First-principles data

## MgPbO$_2$ (magnesium lead oxide) (No. 129), -0.8% axial strain in the [001] direction
HSE06@PBE results
computed minimum vertical band gap: 2.842 eV

## Na$_2$ThN$_2$ (sodium thorium nitride) (No. 147), at p = 6 GPa
DFT-PBEsol results
computed minimum vertical band gap: 1.968 eV